Crystal & Case & Method & Remark & Zn 1s BE shift (initial state only) vs. mean Zn BE of the defect-free film [eV] & Zn 1s binding energy shift in the initial-state approximation, relative to the same atom without the defect [eV] \\
\hline
a-InGaZnO₄ (cooling rate 3 K/ps) & Zn atom (bonded to 4 O; 3.25 Å from the defect) at an O vacancy holding one H (charge -1; as H on metal; the missing O was bonded to 1 In, 1 Ga and 1 Zn; nearest metals Ga at 1.6 Å, In at 1.9 Å, Zn at 1.9 Å, Ga at 3.2 Å and In at 3.5 Å) & r²SCAN & not checked against measurements; a learned potential made the glass; metals trap two of the electrons, and in HSE06 such forms are almost never as stable as charge +1; includes a lasting rearrangement of the glass; without the cell's charged background, about 0.2 eV higher per unit of positive charge; with the core hole its sign may differ & 0.17 & -0.03 \\
amorphous In-Zn oxide (In:Zn = 1:5) & Zn atom (with a share of the trapped electrons; neighbours O at 1.96, 2.02 and 2.04 Å; nearest metal In at 2.55 Å; 2.52 Å from the defect) at an O vacancy holding one H (charge -1; as H on metal; the missing O was bonded to 4 Zn; nearest metals Zn at 1.9 Å, Zn at 1.9 Å, Zn at 2.0 Å, Zn at 2.5 Å and In at 3.0 Å) & r²SCAN & not checked against measurements; a learned potential made the glass; it may ionize in a larger cell; metals trap two of the electrons, and in HSE06 such forms are almost never as stable as charge +1; without the cell's charged background, about 0.2 eV higher per unit of positive charge; with the core hole its sign may differ & 0.84 & 0.83 \\
amorphous Ga-Zn-O with Ga:Zn = 1:5 & Zn atom (bonded to 4 O; 3.10 Å from the defect) at interstitial H (charge -1; as a hydroxyl; nearest metals Ga at 2.4 Å, Zn at 2.4 Å, Zn at 2.8 Å, Zn at 3.0 Å and Zn at 3.1 Å) & r²SCAN & not checked against measurements; a learned potential made the glass; metals trap two of the electrons, and in HSE06 such forms are almost never as stable as charge +1; includes a lasting rearrangement of the glass; without the cell's charged background, about 0.2 eV higher per unit of positive charge; with the core hole its sign may differ & -0.38 & -0.31 \\
amorphous Ga-Zn oxide (Ga:Zn = 1:2) & Zn atom (neighbours O at 1.91, 2.03 and 2.05 Å; H at 1.66 Å; nearest metal Zn at 2.55 Å; 1.66 Å from the defect) at an O vacancy holding two H (charge 0; as two H on metals; the missing O was bonded to 1 Ga and 3 Zn; nearest metals Ga at 1.7 Å, Zn at 2.2 Å, Zn at 2.4 Å, Zn at 2.5 Å and Zn at 3.3 Å) & r²SCAN & not checked against measurements; a learned potential made the glass; includes a lasting rearrangement of the glass; with the core hole its sign may differ & 0.64 & 0.17 \\